PBE run on CuMgO₂ in P-6m2, #187 finished: minimum optical phonon frequency ω_min at the Γ point (imaginary modes negative) = 213.1 1/cm
PBEsol run on La2ScGaO6 in P21/c finished: orientationally averaged effective hole mass (harmonic average) = 1.151 m_e, Hill-averaged shear modulus GH = 80.31 GPa, aggregate Young's modulus Y (VRH) = 208.3 GPa
HSE06@PBE run on GeSiN₂O in Cm, #8, (001) biaxial strain, ε = -0.75% finished: theoretical bandgap = 5.03 eV
LDA run on BiLiNF in P3m1, #156 finished: theoretical direct band gap = 1.608 eV
HSE06@PBE run on ferroelectric NbLiO₃ in R3c, #161, (11-20) biaxial strain, ε = -1.2% finished: theoretical direct band gap = 5.460 eV [measured: unstrained NbLiO3 (R3c): smallest direct gap 3.9 eV (single crystal, 298 K, direct transition)]
PBE+D3(BJ) run on In2PI in P3m1, at 6 GPa finished: volumetric change = -13.73 %
PBE run on MnCo₂ in I4/mcm, #140 finished: total magnetic moment per atom = 0.86 μB/atom
PBE+U run on MnNiNaO₄ in Imma, #74 finished: theoretical band gap on the k-point mesh, which may exceed the true gap (0 if below 0.1 eV) = 0.00 eV
PBE run on zinc-blende CdSe, under uniaxial strain of +3% in the [001] direction, other dimensions fixed (remark: without LO-TO splitting) finished: top zone-centre optical mode = 149 1/cm [measured: unstrained CdSe (zincblende, F-43m): zone-centre TO phonon 169 cm⁻¹ (300 K)]
TPSS run on HfPbLa₂O₆ in P4/mmm, #123 (remark: doubtful: it includes the strain energy of another functional's geometry) finished: formation energy per atom = -2.42 eV/atom
PET-MAD-S 1.6 (machine-learned potential) run on TaZrN₂ in P-6m2, #187 finished: bulk modulus K = 235 GPa
PBE+D3(BJ) run on BiInSe in P3m1, #156 finished: volume per atom = 27.6 Å³/atom
PBEsol run on NiCu in P4/nmm, #129 finished: mean density of states in a window of roughly ±0.2 eV centred on EF = 1.114 states/eV per atom, ⟨vF⟩ = 2.519 10⁵ m/s, spin polarisation near the Fermi level = -62.68 %, highest spin moment of any atom = 0.436 μB
r2SCAN run on InS in Pm-3m, #221 finished: D_calc = 5.932 g/cc, average distance from each atom to its closest neighbor = 2.989 Å, a-axis lattice constant = 3.451 Å, shortest In nearest-neighbor distance = 2.989 Å [measured: InS (orthorhombic, Pnnm): density 5.2 g/cm³ (298 K)]
rev-vdW-DF2 run on SnCdO₂ in P4/nmm, #129 finished: average distance from each atom to its closest neighbor = 2.241 Å, a-axis lattice constant = 4.053 Å, average nearest-neighbor distance at the 4-coordinate Cd site = 2.223 Å
PET-OMat-S (machine-learned potential) run on Ga₂Cr₃Ta₃ in Pmm2, #25 (remark: without LO-TO splitting) finished: top zone-centre optical mode = 263 1/cm